DFT results

| crystal | space group | expt. | functional | remark | ΔEf [eV per atom] |
|---|---|---|---|---|---|
| TiC (titanium carbide) | P63/mmc | TiC (cubic face-centered, Fm-3m): formation enthalpy = -43.9 kcal/mol | revPBE | doubtful: it includes the strain energy of another functional's geometry | -0.65 |